Relaxed structures from a DFT study of the reaction SiH3N(CH3)2* → N(CH3)2* + SiH3* on Si-terminated C54-TiSi2(111) precovered with 13.2 F per nm²

They can include metastable forms and reference structures, such as a clean host or a free molecule. Learned potentials proposed many of the starting structures, and made any amorphous part.

A slab (F18Si48Ti24), relaxed in rev-vdW-DF2 with the first 30 atoms held:
90
Lattice="11.8869 0 0 -3.2621 11.4608 0 0 0 25" pbc="T T F"
Si 0.07 2.651 6
Si 6.014 2.651 6
Si 2.945 6.471 6
Si 8.889 6.471 6
Si -0.123 10.292 6
Si 5.82 10.292 6
Si 3.042 1.896 6.934
Si 8.986 1.896 6.934
Si -0.026 5.716 6.934
Si 5.917 5.716 6.934
Si 2.849 9.536 6.934
Si 8.792 9.536 6.934
Ti 5.072 0.384 7.256
Ti 11.016 0.384 7.256
Ti 2.004 4.204 7.256
Ti 7.947 4.204 7.256
Ti -1.065 8.024 7.256
Ti 4.879 8.024 7.256
Ti -0.968 3.448 8.19
Ti 4.975 3.448 8.19
Ti 1.907 7.269 8.19
Ti 7.85 7.269 8.19
Ti -1.162 11.089 8.19
Ti 4.782 11.089 8.19
Si 1.062 1.936 8.512
Si 7.005 1.936 8.512
Si 3.937 5.757 8.512
Si 9.88 5.757 8.512
Si 0.868 9.577 8.512
Si 6.812 9.577 8.512
Si 4.014 1.198 9.426
Si 9.969 1.174 9.432
Si 0.948 5.024 9.435
Si 6.889 5.037 9.435
Si -2.126 8.831 9.405
Si 3.794 8.816 9.426
Si 2.889 3.46 9.632
Si 8.826 3.461 9.623
Si -0.173 7.262 9.687
Si 5.777 7.286 9.728
Si 2.692 11.075 9.665
Si 8.675 11.072 9.718
Si -0.227 10.329 10.611
Si 0.03 2.67 10.698
Si 8.829 6.487 10.719
Si 5.778 10.28 10.727
Si 5.995 2.68 10.75
Si 2.871 6.485 10.751
Ti 1.961 1.121 10.986
Ti 7.918 1.082 10.964
Ti -1.019 4.965 11.03
Ti 4.937 4.998 11.049
Ti 1.754 8.808 10.996
Ti 7.785 8.83 11.022
Si 9.797 2.648 11.793
Si 3.861 2.658 11.827
Ti 4.902 0.323 11.925
Ti 10.893 0.336 11.946
Ti 1.917 4.172 11.887
Ti 7.9 4.231 11.866
Ti -1.215 8.001 11.894
Si 3.666 10.309 11.911
Ti 4.688 7.968 11.978
Si -2.097 10.329 12.15
Si 0.911 6.544 12.206
Si 6.915 6.59 12.248
Si 7.152 1.739 13.123
Si 0.333 9.487 13.291
Si 1.324 1.69 13.384
Si 7.074 9.324 13.416
F -0.96 4.815 13.514
F 5.008 4.805 13.494
F -2 7.049 13.644
F 0.594 11.141 13.601
F 1.183 3.343 13.727
Si 3.425 5.3 13.684
Si 9.385 5.408 13.673
F 3.832 6.963 13.652
F 6.73 10.972 13.693
F -0.272 1.364 13.794
F 7.274 3.252 13.826
F 5.508 8.865 13.842
F 5.757 1.3 13.904
F 1.088 6.585 13.858
F 6.955 6.657 13.921
F 2.059 1.231 14.73
F 0.731 9.041 14.778
F 7.905 9.057 14.756
F 3.198 5.084 15.247
F 9.116 5.216 15.234
